First-principles data

Formula  Symmetry  Case  Theory  Remark  Surface energy σ [J/m²]
Sr₈Bi₄O₁₇  Cm  (111̄) face  r2SCAN  perhaps lowered by a distortion  0.71